Computed values

| Crystal | Symmetry | System | Method | Remark | Result |
|---|---|---|---|---|---|
| rhenium (Re) | P6_3/mmc | Cu dissolved | RPBE on r²SCAN geometries | the same calculation in r2SCAN missed its lab check on differences between solutes | equilibrium vacancy-mechanism diffusion activation energy Q, measured from its lowest-energy site 4.70 eV |
| wurtzite Al0.83Sc0.17N with oxygen substituted on 6.25% of anion sites and a compensating cation-vacancy concentration of 2.08% of cation sites | - | fully relaxed Al39Sc8N45O3 supercell, one special quasi-random structure | DFT (LDA) | - | longitudinal acoustic velocity along c (open circuit) 9.43 km/s |
| bare CoSi2(111), ending in a Si-Co-Si trilayer | - | surface Si atom (bonded to 3 Co and 3 Si, and to O of the adsorbate; 0.1 Å below the adsorbate-free surface's top heavy atom) beside intact adsorbed Mo(CO)6, coverage 0.91 per nm² | PBEsol ΔSCF on r²SCAN+rVV10 geometries | its lab check passed, but had no case like this; at best metastable, as a reacted form is lower | Si 2p3/2 core-electron binding energy (CEBE) from EF on a scale anchored to one measured line 100.03 eV; Si 2p3/2 CLS relative to the substrate component 0.46 eV |
| oxygen interstitial (O_i) in a-In-Ga-Zn-O with In:Ga:Zn = 1:3:6 | - | at a site where it rests at charge 0 as a peroxide ion, with O bonded to Ga at 1.92 Å, Zn at 2.13 Å, Zn at 2.19 Å, and O bonded to Zn at 2.08 Å, Ga at 2.08 Å | DFT-r2SCAN | a learned potential made the glass; not checked against measurements, and a related check on crystals missed; the RPA puts such levels lower in energy; one site in one model; includes a lasting rearrangement of the glass | (0/-2) level's depth below the conduction band minimum 1.11 eV |
| clean (0001) facet of Ru | - | HfCl4 adsorbed on a full inhibitor layer of benzotriazole (bound by benzotriazole → C6H5N3*; 1.9 per nm²), supercell area of 1.57 nm² | transition-state theory on r²SCAN+rVV10 | not checked against measurements; with estimated vibrations | molecular desorption activation energy from the local Arrhenius slope at 250 °C 2.55 eV; log10 of the prefactor of molecular desorption in s⁻¹ at 250 °C 17.6; log10 of the molecular desorption rate constant in s⁻¹ at 150 °C -12.8; log10 of the molecular desorption rate constant in s⁻¹ at 250 °C -7.0; log10 of the molecular desorption rate constant in s⁻¹ at 350 °C -3.0 |
| alpha-aluminium oxide | - | substitutional P on the O site (P_O), net spin moment: 1 μB for charge +2, 0 μB for charge +1, metastable defect configuration for charge +1 | DD-r²SCAN | one charge is never the lowest (negative U) | configuration-coordinate difference ΔQ between the q = +2 and q = +1 equilibrium geometries 2.29 amu^½ Å; maximum atomic displacement between charge states +2 and +1 0.24 Å |
| monoclinic hafnium dioxide | P2_1/c | substitutional C on the O site (C_O), on O bonded to 3 Hf at 2.08 Å on average, magnetization 0 μB per cell at charge +4 and 1 μB per cell at charge +3, not the lowest-energy form at charge +4 | DFT-r2SCAN | it has rearranged away from the named sites; such values missed their lab check | Franck–Condon shift dFC in charge state +4, from the geometry of charge state +3 1.25 eV; Huang–Rhys factor for lattice relaxation after the charge-state change +3 → +4, evaluated in charge state +4 33; effective phonon energy ħΩ in charge state +4, along the +4/+3 configuration coordinate 32 meV; Franck–Condon shift dFC in charge state +3, from the geometry of charge state +4 1.26 eV; Huang–Rhys factor for lattice relaxation after the charge-state change +4 → +3, evaluated in charge state +3 34; effective phonon energy ħΩ in charge state +3, along the +4/+3 configuration coordinate 32 meV |
| isolated Pt adatom on clean Ta-terminated θ-TaN(0001) | - | unreacted with the surface | r²SCAN+rVV10 | this method missed its lab check; the program warned about an electronic state; the slab's magnetism may be an artefact | adatom adsorption energy vs. free atom, sign chosen so that positive means bound 7.51 eV |
| amorphous Si2N2O with 1.7 NH2, 3.4 OH and 3.4 NH per nm² | - | reaction N-H* + SiH4 → N-SiH3* + H2, 1.18 nm² cell, gas at 10 Pa | transition-state theory on ωB97M-V//r²SCAN+rVV10 | r2SCAN+rVV10 missed its lab check on sticking probabilities; its edge-sharing tetrahedra may be unusually reactive; one patch of a glass that a learned potential made; the slab has a lower form; with estimated vibrations | base-10 logarithm of the per-site net rate in s⁻¹ at 150 °C, assuming no competing reactions -14.8; base-10 logarithm of the per-site net rate in s⁻¹ at 250 °C, assuming no competing reactions -11.8; base-10 logarithm of the per-site net rate in s⁻¹ at 350 °C, assuming no competing reactions -9.8; base-10 logarithm of the per-site net rate in s⁻¹ at 450 °C, assuming no competing reactions -8.3 |
| layer of adsorbed NH3 on Si/Ti-terminated C54-phase TiSi2(131) (lattice parameters a < b < c) | - | A = 1.11 nm² | rev-vdW-DF2 | - | Φ at 0.9 adsorbates per nm² 3.63 eV; average Bader charge per adsorbate at a coverage of 0.9 nm⁻² 0.05 e; Φ at 3.6 adsorbates per nm² 2.36 eV; average Bader charge per adsorbate at a coverage of 3.6 nm⁻² -0.02 e; Φ at 5.4 adsorbates per nm² 2.27 eV; average Bader charge per adsorbate at a coverage of 5.4 nm⁻² -0.08 e |
| F-terminated Si(110) (one F per surface Si atom) | - | etch step (*Si)(*SiF)SiF2 + HF(g) → (*SiF)SiF3 + *SiH (HF breaking the Si-Si back bond; once the site has reacted with 1 F2), in-plane cell area of 1.25 nm² | transition-state theory on HSE06-D3(BJ)//r²SCAN+rVV10 with a ωB97M-V cluster correction | r2SCAN+rVV10 missed its lab check on barriers | log10 of the elementary-step rate per free surface site in s⁻¹ from the gas at p = 1 Torr and T = 25 °C -16.0; log10 of the elementary-step rate per free surface site in s⁻¹ from the gas at p = 1 Torr and T = 250 °C -8.1; log10 of the elementary-step rate per free surface site in s⁻¹ from the gas at p = 1 Torr and T = 600 °C -3.9; log10 k (k in s⁻¹, reaction from the adsorbed state, 25 °C) -10.5; log10 k (k in s⁻¹, reaction from the adsorbed state, 250 °C) -1.1 |
| a-SiO2, surface OH number density = 4.1 per nm² | - | etch step (*O)2SiF(OH) + HCl(g) → (*O)2SiClF + H2O(g) (HCl replacing OH), Si site, starting bonds (Å): F 1.59, O 1.59, O 1.61, O 1.63, cell 1.45 nm² | transition-state theory on HSE06-D3(BJ)//r²SCAN+rVV10 | r2SCAN+rVV10 missed its lab check on barriers; one patch of a glass that a learned potential made; one site of one small amorphous model; the reference surface relaxed to a lower form; the surface is metastable, as it has a lower form | log10 of the gas-surface reaction rate per open site in s⁻¹ at 1 Torr and 25 °C, gas phase as the initial state -6.7; log10 of the gas-surface reaction rate per open site in s⁻¹ at 1 Torr and 250 °C, gas phase as the initial state -3.0; log10 of the gas-surface reaction rate per open site in s⁻¹ at 1 Torr and 600 °C, gas phase as the initial state -1.0; log10 of the surface reaction rate constant in s⁻¹ at 25 °C, from the adsorbed state -2.4; log10 of the surface reaction rate constant in s⁻¹ at 250 °C, from the adsorbed state 3.5; log10 of the surface reaction rate constant in s⁻¹ at 600 °C, from the adsorbed state 6.6 |
| beta-trisilicon tetranitride | - | substitutional B on the Si site (B_Si) | DFT-r2SCAN | - | closest boron–nitrogen distance, charge state 0 1.59 Å; B displacement from the ideal lattice site, charge state 0 0.09 Å |
| free pair of neutral manganese and lanthanum atoms | - | zero of energy at infinitely separated atoms, lowest electronic state obtained | scalar-relativistic LDA | not checked against measurements | energy relative to the separated atoms at R = 0.7 Å 638.7 eV; energy relative to the separated atoms at R = 0.8 Å 380.2 eV; energy relative to the separated atoms at R = 0.9 Å 223.4 eV; energy relative to the separated atoms at R = 1 Å 131.1 eV; energy relative to the separated atoms at R = 1.1 Å 77.15 eV; energy relative to the separated atoms at R = 1.2 Å 44.85 eV |
| reaction H2O* + Cl* → HCl* + OH* on Mo/Si-terminated tetragonal MoSi2(110) | - | - | r²SCAN+rVV10//rev-vdW-DF2 | not checked against measurements | reaction energy at infinite separation of the adsorbed species 0.82 eV |
| gas-phase dissociative ionization e⁻ + ZrF4(NHMe2) → ZrF4⁺ + HNMe2 + 2 e⁻ | - | - | PBE0-D3(BJ)//ωB97X-D3(BJ) | not checked against measurements | thermochemical threshold Eth(0 K) 14.73 eV |
| gas-phase ion-pair formation e⁻ + SiH2(vinyl) → SiH2⁻ + C2H3⁺ + e⁻ | - | - | B2GP-PLYP-D3(BJ)//ωB97X-D3(BJ) | not checked against measurements | thermochemical threshold Eth(0 K) 10.80 eV |
| gas-phase reaction Zr(OMe)3(OEt) → Zr(OMe)2(OEt) + OMe | - | - | a collision-limit estimate on CCSD(T)//PBE0-D3(BJ) | not checked against measurements | upper limit of log10 k∞ (k∞ in s⁻¹) at 200 °C -32.4; upper limit of log10 k∞ (k∞ in s⁻¹) at 300 °C -23.2; upper limit of log10 k∞ (k∞ in s⁻¹) at 400 °C -16.7 |
| the gas-phase dissociative electron attachment e⁻ + SiF(NH2) → Si(NH2) + F⁻ | - | - | B2GP-PLYP-D3(BJ)//ωB97X-D3(BJ) | not checked against measurements | thermochemical threshold Eth(0 K) 2.92 eV |
| tungsten mononitride (WN) | Pm-3m | interstitial H (H_i), energetically preferred site, H with 6 neighboring W | DFT-r2SCAN | rough, from a coarse k-mesh | defect relaxation volume 1.0 Å³ |
| the gas-phase reaction Ru(EtCp)(dmpd) + HF → Ru(EtCp)F + Hdmpd | - | dmpd: 2,4-dimethylpentadienyl | PBE0-D3(BJ) | not checked against measurements | enthalpy change of the reaction at 298 K 170.3 kJ/mol; ΔrS(298 K, 1 bar) 93 J/(mol K) |
| hydrogenated amorphous silicon nitride (SiN:H) with 20% H (modelled as Si44N62H26) | - | reaction Si-N + CH3OH → Si-OCH3 + H-N of one molecule with one Si-N bond, at one 1.76 Å bond picked as typical, with the attacked Si bonded to 4 N, and the leaving N to 3 Si at angles of 120° and 122° to the bond | rev-vdW-DF2 on r²SCAN+rVV10 geometries | barely checked against measurements; the glass is a bond-switching model; other bonds change too; probably about 0.2 eV too low, to judge by coupled cluster on molecules; the highest of 2 saddles; the attacked bond doesn't fully break; a higher saddle may lie on the way | Ea (from the molecule's lowest state next to the bond) 2.64 eV |
| gas-phase dissociative ionization e⁻ + InMe2(Me-amd) → InMe2⁺ + Me-amd + 2 e⁻ | - | Me-amd: N,N'-dimethylacetamidinato | B2GP-PLYP-D3(BJ)//ωB97X-D3(BJ) | not checked against measurements | thermochemical threshold Eth(0 K) 9.57 eV |
| gas-phase dissociative ionization e⁻ + ZrCl3(OSiMe3) → ZrCl3 + OSiMe3⁺ (rearranged) + 2 e⁻ | - | - | ωB97M-V//ωB97X-D3(BJ) | not checked against measurements | thermochemical threshold Eth(0 K) 11.71 eV |
| the reaction cyclo[C(CCH)CHCHCHCHCH]* + O* → cyclo[C(CCH)CCHCHCHCH]* + OH* on Mo(110) | - | - | rev-vdW-DF2 | - | breaking C-H bond distance at the TS 1.64 Å; H-O separation at the saddle point for the nascent bond 1.16 Å; abs(ν_imag) at the TS, rigid slab 1148 cm^-1; q_Bader(ads) at the TS -2.85 e; E_ZPE(TS) − E_ZPE(IS) -0.13 eV |
| Zr-doped InGaZnO4 (R3m, 6.25% of Ga sites, 7.7×10²⁰ cm⁻³) | - | crystal with separate Ga and Zn layers, neutral dopants in a periodic supercell, undoped r2SCAN lattice parameters, without SOC | TASK on r²SCAN geometries | not checked against measurements | EF − E_CBM 0.898 eV |
| amorphous In-Ga-Zn oxide (In:Ga:Zn = 5:1:3) | - | In atom (bonded to 6 O at 2.08 to 2.43 Å), defect-free, quenched sample 2 | r²SCAN with semicore states | such values missed their lab check, which had only other elements; a learned potential made the glass | ¹¹⁵In nuclear quadrupole coupling constant (C_Q) -252 MHz |
| gas-phase dissociative ionization e⁻ + AlMe2(iBu) → AlMe(iBu) + CH3⁺ + 2 e⁻ | - | - | B2GP-PLYP-D3(BJ)//ωB97X-D3(BJ) | not checked against measurements | thermochemical threshold Eth(0 K) 13.22 eV |
| an O vacancy in a stack of amorphous Al2O3 between Mo(110) electrodes with 6.2 more O per nm² | - | 6.0 Å from the electrode's outer plane at interface 1, in the amorphous Al2O3, at a site bonded to 3 Al, 8.9×10¹³ per cm² | LAK | one site in one model; includes a wider rearrangement of the stack; a lone defect's would differ; not checked against measurements | defect formation energy at the electrode Fermi level, referenced to O2 molecules 5.67 eV; O scavenging energy, site to electrode interstitial (negative if favorable) 4.65 eV; ΔE for O transfer from this site to the nearest interface (negative = exothermic) 1.02 eV |
| a 2-atom Ru cluster on Ir(111) | - | lowest form found, unreacted with the surface | RPBE | the same calculation in r2SCAN+rVV10 missed its lab check | energy gain per atom on clustering of isolated adatoms (positive if clustering is favourable) 0.28 eV; reaction energy for cluster(N) → cluster(N−1) + isolated adatom, all adsorbed 0.57 eV; energy per atom relative to the bulk metal 1.39 eV; mean adsorption energy per atom relative to free atoms (positive = exothermic) 4.59 eV |
| gaseous Rh(O)H | - | name: hydridooxorhodium | binary-encounter-Bethe (BEB) theory on Hartree-Fock orbitals with an ωB97M-V threshold | not checked against measurements; Hartree-Fock's electronic state may differ from DFT's | total EI cross section (70 eV) 6.83 Å²; total EI cross section (100 eV) 6.87 Å²; total EI cross section (200 eV) 5.81 Å²; total EI cross section (500 eV) 3.62 Å²; total EI cross section (1000 eV) 2.25 Å² |
| aqueous equilibrium [FeCl4]⁻ + Cl⁻ + H2O ⇌ [FeCl5(H2O)]²⁻ | - | - | ωB97M-V/C-PCM//B3LYP-D4 with no outer waters | the same calculation in ωB97M-V/SMD missed its lab check | log K for binding at 25 °C -3.5 |